{"compound": "rhombohedral Pd1 W15", "space_group": "R3̄m", "system": "pair in the far arrangement", "method": "HSE06", "remark": "doubtful: it includes the strain energy of another functional's geometry", "interaction energy of the pair (negative for attraction) [eV]": -0.038}
{"compound": "orthorhombic Al1 Ga3 In1 N5", "space_group": "Imm2", "system": "point defect V_Al (q = 0), 50-site supercell, all Δμ = 0 relative to the elemental phases", "method": "HSE06", "remark": "doubtful: it includes the strain energy of another functional's geometry", "formation energy [eV]": 9.6}
{"compound": "tetragonal N2 Sr1 Ti1", "space_group": "P4/nmm", "system": "(100) facet, thickness t = 17.3 Å", "method": "SevenNet-0 (machine-learned potential)", "surface energy [J/m2]": 0.9}
{"compound": "orthorhombic Au2 K1 Rb1", "space_group": "Amm2", "method": "PBEsol", "volume [Å³/atom]": 33}
{"compound": "monoclinic Au2 Pd6 V1", "space_group": "C2/m", "method": "SevenNet-l3i5 (machine-learned potential)", "volume [Å³/atom]": 16}
{"compound": "DyAgSb2", "space_group": "P4/nmm", "method": "PBEsol+SOC", "density of states within about 0.2 eV of the Fermi level [states/eV per atom]": 1.805, "largest spin moment on one atom [μB]": 4.510, "largest orbital moment on one atom, in size [μB]": 2.918}
{"compound": "BaHg2AlGe", "space_group": "C2", "method": "SG4", "density of states within about 0.4 eV of the Fermi level [states/eV per atom]": 0.334}
{"compound": "trigonal Ag1 Ga1 Zn1", "space_group": "P3m1", "method": "LDA", "remark": "doubtful: it includes the strain energy of another functional's geometry", "formation energy [eV/atom]": 0.0}
{"compound": "trigonal Mo1 S3 Se1 Ta1", "space_group": "P3m1", "system": "point defect Bi_Se (next to 3 Ta), substitution level 1/6", "method": "rev-vdW-DF2", "remark": "doubtful: it includes the strain energy of another functional's geometry", "substitution energy [eV]": 1.9}
{"compound": "monoclinic Au2 In1 Ni2", "space_group": "C2/c", "system": "point defect Pb_In, substitution level 1/6", "method": "r²SCAN", "lattice constant a [Å]": 7.181, "lattice constant b [Å]": 12.68, "lattice constant c [Å]": 4.401, "mean distance from the doped site to its 10 nearest neighbours [Å]": 2.766, "change in volume per atom [%]": 0.930}
{"compound": "yavapaiite-type BaHfP₂O₈", "system": "point defect S_O (site 3 of 3), substitution level 1/32", "method": "HSE06", "calculated widest gap near the Fermi level [eV]": 5.645, "calculated gap between filled and empty levels [eV]": 5.645}
{"compound": "rhombohedral Ba4 Br1 Cd4 Cl3 P4", "space_group": "R3m", "method": "PET-MAD-S 1.6+D3(BJ) (machine-learned potential)", "shear modulus (Hill average) [GPa]": 8.64, "Young's modulus (Hill average) [GPa]": 23.55, "elastic constant C11 [GPa]": 71.16, "elastic constant C12 [GPa]": 22.17, "elastic constant C13 [GPa]": 15.44, "elastic constant C33 [GPa]": 32.12}
{"compound": "monoclinic Cd4 Hg1 S4 Te1", "space_group": "Cm", "system": "point defect P_S (site 3 of 4), substitution level 1/12", "method": "LMBJ", "calculated widest gap near the Fermi level [eV]": 1.258, "calculated gap between filled and empty levels [eV]": 0.000}
{"compound": "tetragonal Cd1 F1 Ra1 Sb1", "space_group": "P4/nmm", "system": "point defect Cd_Sb (q = 0), 32-site supercell, all Δμ = 0 relative to the elemental phases", "method": "BEEF-vdW", "remark": "doubtful: it includes the strain energy of another functional's geometry", "formation energy [eV]": 1.4}
{"compound": "cubic Fe2 Nb1", "space_group": "Fd3̄m", "system": "point defect V_Nb (q = 0), 24-atom simulation cell, Fe-rich chemical potentials", "method": "PBEsol", "formation energy [eV]": 2.5}
{"compound": "tetragonal Al1 Co3 Pt2", "space_group": "P4/mmm", "system": "(110) facet, thickness t = 7.6 Å", "method": "PBEsol", "work function [eV]": 5.1}